According to r²SCAN, Ca3LaAl8 in R3m has a length of lattice vector a of 5.680 Å and a unit-cell edge length c of 27.75 Å. According to r²SCAN, a neutral Ga-on-Rh antisite (4-fold site) in Y2Rh3GaGe4 in P-4m2 (30-atom cell) has a N(E) within ~0.4 eV of E_F of 0.385 states/eV per atom. At the GGA-PBEsol level, InGaO3 in P61 shows a formation energy per atom of -1.68 eV atom⁻¹. According to MACE-MPA-0 (machine-learned potential), the (010) surface plane of Ru3CoNi2 in Cm (7.8 Å thin film) has a surface energy σ of 2.54 J m⁻². At the HSE06+D3(BJ) level, Cl-site S (3-fold site) in NaAgCl6 in P-1 (sublattice concentration 1/24) (remark: doubtful: the result may have an error that comes from the set-up or the analysis) shows a theoretical max. energy gap near E_F of 1.687 eV. At the PET-MAD-S 1.6 (machine-learned potential) level, La3ScZn4 in P4/mmm (remark: without LO-TO splitting) shows a highest-frequency Γ mode without LO–TO splitting of 179 cm⁻¹. According to optB88-vdW, TiVO3 in R3c has a highest spin moment of any atom of 1.931 μB. At the r²SCAN level, Ca2Rh in I4/mcm shows a N(E) within ~0.2 eV of E_F of 0.551 states/eV per atom. At the MS-B86bl level, Ga6NAs4Sb in Cm shows a N(E) within ~0.4 eV of E_F of 0.099 states/eV per atom. According to HSE, Mg4RuRhIrAu in P2/m (remark: doubtful: it includes the strain energy of another functional's geometry) has a formation energy per atom of -0.39 eV atom⁻¹. At the DFT-LDA level, Ta-site Re in gamma′-TaCo3 (sublattice concentration 1/8) (remark: doubtful: it includes the strain energy of another functional's geometry) shows an energy of substitution of 0.83 eV. At the HISS level, Zn2SnSiAs4 in I-42m shows a theoretical minimum direct band gap of 1.062 eV and a hole effective mass m_h* harmonically averaged over directions of 0.165 m_e. At the HSE level, the (110) surface plane of Hf3Pd5 in P4/mmm (12.0 Å thin film) shows an electron work function of 4.04 eV. According to MS-PBEl, AlAsSiS in P3m1 has a theoretical minimum direct band gap of 2.479 eV. According to r²SCAN+D3(BJ)-ATM, Sr2Pd in I4/mcm has a volume of 33.0 Å3/atom. At the LAK level, a neutral Mg interstitial in SrMg6Zn4 in P-6m2 (33-atom cell) shows a N(E) within ~0.4 eV of E_F of 0.334 states/eV per atom.